Computed values

W<sub>2</sub>IrAg (space group #47); MACE-MPA-0 (machine-learned potential); softest optical mode frequency at q = 0 (negative if unstable): 69.81 1/cm
ZnS (zinc sulphide) (space group #59); HISS; computed min. direct gap: 3.837 eV; vs observed: ZnS (cubic, F-43m): band gap 3.67 eV (298 K)
ZnNi2Cu3 (space group P6/mmm), on the lattice of MgNi2Cu3; r²SCAN; computed bandgap: 0.00 eV
CsYSe<sub>2</sub> (space group #164); MS0; electron band mass: 0.53 mₑ
SrMgZnGa<sub>2</sub> (space group #119), +0.75% biaxial strain in the (110) plane; HSE06; volume per atom: 22.7 Å³ per atom
AgZn<sub>2</sub>AlS<sub>4</sub> (space group #121), on the lattice of NaZn2AlS4; GGA-PBEsol (remark: without LO-TO splitting); highest Γ-point phonon frequency: 411 1/cm
SnFe<sub>3</sub>Ge<sub>2</sub> (space group #191); MS0; magnetization M: 1.01 Bohr magnetons per atom
Rh2AlSi2 (space group P-3m1), on the lattice of Ni2AlSi2; HISS; computed bandgap: 0.00 eV
CuGaSe<sub>2</sub> (copper gallium selenide) (space group #156), on the lattice of CuInSe2; r2SCAN+SOC; density of states within about 0.2 eV of the Fermi energy: 0.183 states/eV per atom
Co<sub>4</sub>Ni (space group #71); r²SCAN; first-shell Ni bond distance (max.): 2.482 Å
Hf5Mg (space group P4/mmm); TM; density of states within about 0.2 eV of the Fermi energy: 1.067 states/eV per atom
Ag2BeS4Sn (space group I-42m, #121); r²SCAN; formation energy: -0.53 eV per atom
AlAsO<sub>4</sub> (aluminium arsenate) (space group #65); r²SCAN (remark: doubtful: two programs disagree under PBEsol); computed bandgap: 2.24 eV
γ''-NbNi<sub>3</sub> (space group #139), -0.5% uniaxial strain along [110]; r²SCAN (remark: without LO-TO splitting); highest Γ-point phonon frequency: 249 1/cm
Sr<sub>2</sub>Pd<sub>2</sub>Mn<sub>2</sub>Si<sub>3</sub>Ge (space group #5); PET-OMat-S (machine-learned potential); formation energy: -0.54 eV per atom
NbTi2C2N (space group Amm2); HSE06; softest optical mode frequency at q = 0 (negative if unstable): -58.68 1/cm